First-principles data

| Crystal | Space group | Theory | Temperature coefficient of resistivity at room temperature [% per K] | 77 K resistivity [micro-ohm cm] | 300 K resistivity of a 8 nm line along the most conductive of the three axes [micro-ohm cm] | Current-weighted MFP at room temperature [nm] | Drude relaxation time at room temperature [fs] | Electronic part of the thermal conductivity at room temperature derived from the electrical resistivity via the W–F law [W/(m·K)] |
|---|---|---|---|---|---|---|---|---|
| TaPt2 | Cmcm | PBEsol with spin–orbit coupling | 0.35 | 5.5 | 40 | 7.0 | 12 | 27 |
| Mo3Pd2N | P4132 | r2SCAN | 0.39 | 14 | 200 | 5.9 | 20 | 6.7 |
| C49 hafnium disilicide | Cmcm, No. 63 | PBEsol with spin–orbit coupling | 0.40 | 1.9 | 31 | 14 | 20 | 42 |
| NbHf₂C₃ | P-3m1, No. 164 | PBEsol with spin–orbit coupling | 0.47 | 2.0 | 41 | 6.5 | 9.9 | 33 |
| FeSi-type GaPt | - | PBEsol with spin–orbit coupling | 0.35 | 6.6 | 72 | 9.7 | 18 | 21 |
| Rh₈Ca₃B₆ | Fmmm, No. 69 | r2SCAN | 0.41 | 3.0 | 44 | 9.8 | 17 | 29 |
| Nb2Sn | I4/mmm | r2SCAN | 0.37 | 3.1 | 33 | 8.3 | 14 | 32 |
| Au₂PtMg₃ | P4/mmm, No. 123 | PBEsol with spin–orbit coupling | 0.34 | 1.9 | 17 | 13 | 11 | 85 |
| Ru₃Ta | P-6m2, No. 187 | r2SCAN | 0.36 | 3.9 | 24 | 3.9 | 5.5 | 32 |
| B2 AlSc | Pm-3m, No. 221 | r2SCAN | 0.38 | 1.9 | 38 | 14 | 25 | 50 |
| CuCo2S4 | Fd-3m | r2SCAN | 0.40 | 10 | 110 | 2.4 | 7.9 | 7.9 |
| IrBaGe₃ | I4mm, No. 107 | r2SCAN | 0.35 | 5.1 | 38 | 8.3 | 11 | 25 |
| CoNb₄P | P4/mcc, No. 124 | r2SCAN | 0.37 | 15 | 110 | 2.1 | 7.6 | 6.4 |
| Pd₃Te₂ | Cmcm, No. 63 | r2SCAN | 0.34 | 8.2 | 38 | 3.7 | 5.5 | 19 |
| PtSi2 | Pnnm | PBEsol with spin–orbit coupling | 0.39 | 3.7 | 26 | 7.7 | 12 | 27 |
| PtYAs | P6₃/mmc, No. 194 | r2SCAN | 0.35 | 8.7 | 53 | 8.4 | 12 | 17 |